Computed values

Q: What does ωB97X-D3(BJ) give for PtCl2(CO)2 + SiH4 → Pt(SiH3)Cl(CO)2 + HCl (silylation, gas phase)?
A: The Pt-Cl distance (reacting bond in the first reactant) is 2.28 Å, the Pt-Cl Mayer bond order (reacting bond in the first reactant) is 0.81, the Hirshfeld charge on the Pt in the first reactant is 0.33 e, the H-Si distance (reacting bond in the second reactant) is 1.48 Å and the H-Si Mayer bond order (reacting bond in the second reactant) is 0.96.

Q: What does ωB97X-D3(BJ) give for the transition state of the gas-phase silylation PtCl2(CO)2 + SiH2Cl2 → Pt(SiHCl2)Cl(CO)2 + HCl (singlet path, step 1 of 2)?
A: The Pt-Cl distance (bond that the reaction breaks) is 2.43 Å, the Pt-Cl Mayer bond order (bond that the reaction breaks) is 0.67, the H-Si distance (bond that the reaction breaks) is 1.62 Å, the H-Si Mayer bond order (bond that the reaction breaks) is 0.67, the Pt-Si distance (bond that the reaction forms) is 2.60 Å and the Pt-Si Mayer bond order (bond that the reaction forms) is 0.31.